Simulation summary

[r2SCAN+rVV10 on r2SCAN geometries] C [Fd-3m], cleavage through a sheet of interstitial Li in the (111) plane, 4.56 Li per nm² or 1 per 4 primitive cells of the plane, neutral cell, cut between atomic planes 1.54 Å apart (remark: not checked against measurements): change in the work of rigid separation from the pure host value, per lithium atom = -7.08 eV, maximum traction under rigid separation (estimated at the r2SCAN peak-traction opening) = 59.9 GPa, relative change in peak traction compared with the pure crystal, estimated at the r2SCAN peak opening = -44.6 %